Simulation summary

Task: estimate the r2SCAN+rVV10 result for ZnMe2 adsorbed on Si(100)-(2×1), with one Cl on each dimer atom (coverage 0.85 per nm², intact) (remark: at best metastable, as a reacted form is lower in r2SCAN+rVV10).
Answer: Bader net charge on the adsorbed molecule or its fragments 0.01 e and adsorption-induced vacuum level shift 0.08 eV

Q: What does r2SCAN+SOC give for LaPdGa6 [P4/mmm, #123] (r2SCAN structure)?
A: The ⟨v_F⟩ is 7.92 ×10⁵ m/s.

Q: What does HSE06 on r2SCAN+rVV10 geometries give for polar orthorhombic (Pca21) ZrO2 with Al on 12.5% of the cation sites and Nb on 12.5% of the cation sites (stress-free, one quasi-random Zr24Al4Nb4O64 cell, lowest unconstrained path found for polarization reversal in 32 formula units) (remark: not checked against measurements)?
A: The ferroelectric switching barrier is 4.1 meV per formula unit.

Q: What does RPBE give for a single Ni adatom on Al(111) (remark: the same calculation in r2SCAN+rVV10 missed its lab check on barriers)?
A: The activation energy for adatom hopping along the easiest direction is 0.066 eV and the activation barrier for atomic exchange between the adatom and the surface layer is 0.255 eV.

Q: What does rev-vdW-DF2 on r2SCAN+rVV10 geometries give for one H2 molecule in glassy SiO_x at x = 1.75 (Si40O70 structural model) (at one cell's lowest site, centred 3.04 Å from the nearest atom of the undisturbed glass, closest contact H to O 2.78 Å) (remark: not checked against measurements; the glass is a bond-switching model)?
A: The insertion energy (from the gas phase, negative when bound) is -0.13 eV.

Task: estimate the ωB97M-V//ωB97X-D3(BJ) result for the gas-phase DEA reaction WFCl + e⁻ → WCl⁻ + F (remark: not checked against measurements; a ground state's spin is unsure).
Answer: thermochemical threshold at 0 K 4.55 eV

Task: estimate the rev-vdW-DF2 result for a 3-atom Mo cluster on chlorinated monoclinic HfO2(-111), with 2.3 terminal Cl and 6.9 bridging Cl per nm² (lowest form found, including any reaction with the surface) (remark: the same calculation in r2SCAN+rVV10 missed its lab check; it reacts with the surface, and a lower structure may well be missing).
Answer: binding energy per atom relative to isolated adatoms (positive = bound) 1.39 eV, E/atom above the bulk metal 2.93 eV and per-atom atomization energy of the supported cluster, to free atoms and the bare surface 3.82 eV

Task: estimate the HSE06 on r2SCAN+rVV10 geometries result for polar orthorhombic (Pca21) Hf0.5Zr0.5O2 with La on 3.12% of the cation sites, Ga on 3.12% of the cation sites and compensating vacancies on 1.56% of the O sites (stress-free, one quasi-random Hf15Zr15LaGaO63 cell) (remark: not checked against measurements).
Answer: theoretical energy band gap (counting any defect levels) 5.10 eV

Q: What does PW6B95-D3(BJ)//ωB97X-D3(BJ) give for the gas-phase protolysis NiCp2 + HCl → NiCpCl + CpH (remark: the same calculation in ωB97M-V missed its lab check on activation energies; part of the path wasn't followed, so the barrier may be higher)?
A: The enthalpy of activation at 298 K (triplet pathway, from separated reactants) is 53.2 kJ mol⁻¹.

Q: What does PBEsol give for interstitial O at the asymmetric 35.4° grain boundary (1 -4 1)/(-11 -4 5) (Σ27) in fcc Rh (site ranked 2 of 146 from the most stable by a learned potential, 1.09 solute atoms per nm²) (remark: not checked against measurements)?
A: The segregation energy E_seg, referenced to the lowest-energy site in bulk Rh (negative means segregation is favorable) is -2.31 eV.

Q: What does transition-state theory on optB88-vdW//r2SCAN+rVV10 give for the reaction [C2H3O2]* + Mo(CO)6 → [C2H3O2]Mo(CO)5* + CO at a full inhibitor layer of acetic acid (bound by AcOH + OH* → C2H3O2* + H2O; 3.4 per nm²) on a-SiO2 with a surface OH coverage of 4.1 per nm² (1.45 nm² cell, gas at 10 Pa) (remark: not checked against measurements; from a constrained structure, not a true saddle; one patch of a glass that a learned potential made; the slab has a lower form; with estimated vibrations)?
A: The Arrhenius activation energy E_a with the adsorbed state as initial state, T = 250 °C is 1.39 eV, the log10 k_fwd (k_fwd in s⁻¹, adsorbed reactant) at 250 °C is -0.9, the log10 of the reverse rate constant in s⁻¹ at 250 °C is 6.4 and the log10 of the reactive sticking probability at 250 °C is -10.2.

Q: What does r²SCAN give for the N-for-O substitution in amorphous In-Zn oxide with 2 In to every 1 Zn (at an O site originally bonded to In at 2.05 Å, In at 2.10 Å, In at 2.20 Å, In at 2.34 Å) (remark: a learned potential made the glass; not checked against measurements, and a related check on crystals missed; a single hole may be bound too weakly; one site in one model; in a larger cell the conduction band may take its electrons)?
A: The effective correlation energy U_eff is -0.15 eV.